* wurtzite AlN (P63mc), S on N's site next to Ti on Al's site, charge 0, spin 1, about C3v symmetry, nucleus: N with 3 Al at 1.84 to 1.86 Å and 1 Ti at 2.04 Å, 2.04 Å from the atom with the most spin, mean of 3 alike: r2SCAN on HSE06 geometries quadrupolar coupling constant C$_Q$ for nitrogen-14 -0.82 MHz, N↑ − N↓ in the atom's Voronoi cell 0.040 electrons
* alpha-Al$_2$O$_3$ (#167), substitutional Au on the Al site, charge 0, spin 1, about C3 symmetry, nucleus: Al with 6 O at 1.84 to 1.97 Å, 2.85 Å from the atom with the most spin, mean of 3 alike: HSE ²⁷Al nuclear quadrupole coupling constant (NQCC) -2.05 MHz, EFG asymmetry parameter η 0.26, N↑ − N↓ in the atom's Voronoi cell -0.004 electrons, s-orbital spin population in the atom's PAW sphere -0.001 electrons, p contribution to the site's PAW-sphere spin magnetisation -0.002 electrons, d contribution to the site's PAW-sphere spin magnetisation -0.001 electrons